- alpha-Al2O3 in R-3c, Ag on Al's site: HSE06 (remark: less sure for a partly filled d or f shell; the host's gap may be too narrow) (2-/-) thermodynamic transition level above the valence band edge 3.71 eV, (2-/-) thermodynamic transition level below the conduction band edge 4.40 eV